formula	system	theory	remark	result
an N vacancy near the interface of Si2N2O on Si(001)	4.3 Å into the amorphous Si2N2O from interface 1, at a site bonded to 3 Si, Fermi level at the VBM of Si, against N2 molecules	r²SCAN	one site in one model; not checked against measurements	formation energy, charge state +1 3.56 eV; formation energy, charge state 0 3.55 eV; formation energy, charge state -1 4.37 eV
Si vacancy near the 4H-SiC/nitrided SiO₂ interface, polar faces	3.8 Å into the 4H-SiC from interface 2, the C face, (000-1), of 4H-SiC against nitrided SiO2, at a site bonded to 4 C, Fermi level at the VBM of 4H-SiC, against Si	HSE06	one site in one model; the defect moves or rebonds away from this site; its rebonding leaves an atom further out short of a bond; not checked against measurements	formation energy, charge state +2 3.99 eV; formation energy, charge state +1 5.21 eV
interstitial H near the HfO₂/Ge(001) interface	0.2 Å into the Ge from interface 1, the upper (001) face of Ge against HfO2, bonded to 1 O at charge +1, bonded to 1 O at charge -1, Fermi level at the VBM of Ge, against H2 molecules	HSE06	one site in one model; its rebonding leaves an atom further out short of a bond; not checked against measurements	formation energy, charge state 0 1.16 eV
ring adsorbate cyclo[CH₂CH₂CHCHCH₂CHCHCH] on η2-CuAl(001) (Al/Cu-terminated, b < c < a)	-	r2SCAN+rVV10//rev-vdW-DF2	the same calculation in rev-vdW-DF2 missed its lab check	formation energy referenced to gas-phase CH₄ and H₂ 8.35 eV
surface-bound Ni(CH₃N(CH₃)CH₂C(CH₃)O) on Ni₂Al₃ (101̄1), Al-terminated	-	RPBE//rev-vdW-DF2	the same calculation in rev-vdW-DF2 missed its lab check	formation energy E_f with respect to solid nickel and gaseous CH₄, H₂O, NH₃ and H₂ 4.69 eV
N vacancy near the interface of Si₃N₄ on the polar faces of GaN	depth 3.7 Å in a-Si₃N₄ from interface 2 with the N face (0001̄) of GaN, site with 3 Si neighbours, EF = EV(GaN), referenced to isolated N₂ molecules	HSE06	one site in one model; includes a wider rearrangement of the stack; not converged with the cell's size; not checked against measurements	formation energy, charge state +3 -1.99 eV; formation energy, charge state +2 -0.90 eV; formation energy, charge state -1 3.22 eV
adsorbed CF₃CO on Ir(111) with preadsorbed I at 2.9 atoms/nm²	simulation cell of 1.03 nm² in the surface plane	r2SCAN+rVV10//rev-vdW-DF2	the same calculation in rev-vdW-DF2 missed its lab check on clean surfaces	formation energy w.r.t. H₂O(g) + CH₄(g) + HF(g) + H₂(g) 3.66 eV; adsorption energy difference from the bare surface (positive if weaker) -0.05 eV
O at an interstitial site in low-density amorphous InGaZnO₄, ρ = 4.75 g cm⁻³	at a site where it rests at charge 0 as a peroxide ion, with O bonded to Ga at 1.90 Å, In at 2.28 Å, and O bonded to Zn at 2.15 Å, In at 2.25 Å, In at 2.26 Å, Fermi level at the conduction band minimum, against ½O2	r²SCAN	a learned potential made the glass; not checked against measurements, and a related check on crystals missed; a single hole may be bound too weakly; one site in one model; includes a lasting rearrangement of the glass; a lower form of another sort isn't counted	formation energy of the defect in the -1 charge state -0.28 eV